Simulation summary

Bi4Sb2Te9 in P-1, Sn substituting for Sb, 1 in 4 by rVV10 -> ΔE_sub -0.13 eV
Zr2NbCN2 in Imm2, O-on-N substitution (O_N) (site 2 of 2), 1 in 10 by DFT (PBEsol) (remark: doubtful: it relaxed to a cell whose proportions differ from the given one's by over 8%) -> ΔE_sub -1.46 eV
CaPd2Si2 in I4/mmm, As-on-Si substitution (As_Si), 1 in 10 by DFT (PBEsol) -> ΔE_sub 0.03 eV
PbSnSSe in R3m, Bi-on-Sn substitution (Bi_Sn), 1 in 7 by r2SCAN meta-GGA (remark: doubtful: it includes the strain energy of another functional's geometry) -> ΔE_sub 0.77 eV
Pb2MgSeTe2 in P3m1, In-on-Pb substitution (In_Pb) (next to 6 Te), 1 in 8 by DFT (PBEsol) -> ΔE_sub 0.42 eV
Si2N2O in Cmc21, Al substituting for Si, 1 in 12 by DFT (PBE) -> ΔE_sub 1.60 eV
Ti2C in I4_1/amd, P-on-C substitution (P_C), 1 in 8 by DFT (PBE) (remark: doubtful: it includes the strain energy of another functional's geometry) -> ΔE_sub 0.77 eV
ordered In0.2Ga0.8Sb in Cm, Zn-on-Ga substitution (Zn_Ga) (site 2 of 4), 1 in 12 by SevenNet-0 (machine-learned potential) -> ΔE_sub 0.03 eV
MgZnSi2N4 in P2_1, O-on-N substitution (O_N) (site 2 of 4), 1 in 16 by DFT (PBE) -> ΔE_sub -0.10 eV
TaMoS4 in P-6m2, V substituting for Mo, 1 in 4 by PBE+D3(BJ) -> ΔE_sub 0.19 eV
Hf3ZrC3N in R3m, Cl-on-C substitution (Cl_C) (site 3 of 3), 1 in 12 by SevenNet-0 (machine-learned potential) -> ΔE_sub 0.69 eV
Ba3SrNb2O9 in P-3m1, N-on-O substitution (N_O) (6-fold site), 1 in 18 by vdW-DF2 (remark: doubtful: it includes the strain energy of another functional's geometry) -> ΔE_sub 4.86 eV
hexagonal La2O3, F-on-O substitution (F_O) (4-fold site), 1 in 18 by SevenNet-0+D3(BJ) (machine-learned potential) -> ΔE_sub -0.18 eV
Hf3ZnN in Cmcm, C substituting for N, 1 in 6 by DFT (PBE) -> ΔE_sub 1.50 eV
WMoSSe3 in P3m1, vanadium-on-Mo substitution, 1 in 4 by PET-OMat-S+D3(BJ) (machine-learned potential) -> ΔE_sub -0.16 eV
HfTaMoSi6 in P2, W-on-Ta substitution (W_Ta), 1 in 4 by SevenNet-0 (machine-learned potential) -> ΔE_sub 0.07 eV
beta-Si3N4, O-on-N substitution (O_N) (site 2 of 2), 1 in 16 by r2SCAN meta-GGA -> ΔE_sub 1.52 eV
ordered Hf0.75Zr0.25Se2 in P2/m, P-on-Se substitution (P_Se) (site 2 of 4), 1 in 16 by rev-vdW-DF2 -> ΔE_sub 1.75 eV
GaSn in I-4m2, Bi-on-Sn substitution (Bi_Sn), 1 in 16 by DFT (PBE) -> ΔE_sub 0.00 eV
Pb2ZrTiO6 in Pmm2, In-on-Pb substitution (In_Pb), 1 in 8 by MACE-MPA-0 (machine-learned potential) -> ΔE_sub 0.95 eV
hexagonal antiperovskite LiBa3N, Al-on-Li substitution (Al_Li), 1 in 6 by DFT (PBEsol) -> ΔE_sub 0.02 eV
GeSi6 in Cm, As-on-Ge substitution (As_Ge) (site 2 of 2), 1 in 6 by PET-MAD-S 1.6 (machine-learned potential) -> ΔE_sub 0.25 eV
pyrite PdSe2, Cu-on-Pd substitution (Cu_Pd), 1 in 8 by r2SCAN meta-GGA -> ΔE_sub 0.41 eV
NbMoSe3Te in P3m1, Fe-on-Nb substitution (Fe_Nb), 1 in 4 by DFT (PBEsol) (remark: doubtful: it includes the strain energy of another functional's geometry) -> ΔE_sub 1.28 eV